trigonal WTaSSe3 [P3m1, #156], Nb_Ta center, 1 in 4 by PBE+D3(BJ) → substitutional energy -0.07 eV
rhombohedral InSbSTe2 [R3m, #160], Se_Te center (next to 3 Sb), 1 in 14 by r2SCAN+D4 (remark: doubtful: it includes the strain energy of another functional's geometry) → substitutional energy -0.20 eV